Q: What does PBEsol give for B4N3P (space group Cm)?
A: The computed bandgap is 1.07 eV.

Q: What does PET-OMat-S (machine-learned potential) give for PbSnSSe (space group Pmm2, No. 25) (-2.25% (001) biaxial strain)?
A: The min. optical phonon freq. at Γ (imag. as negative) is 43.74 cm⁻¹.